Computed values

underdense amorphous InGaZnO4 of density 5.53 g/cm³, Zn atom (bonded to 4 O at 1.89 to 2.01 Å), quenched, defect-free, sample ID 4 by LAK on r2SCAN geometries (remark: such values missed their lab check; a learned potential made the glass) → C_Q (e²qQ/h) of ⁶⁷Zn -19.6 MHz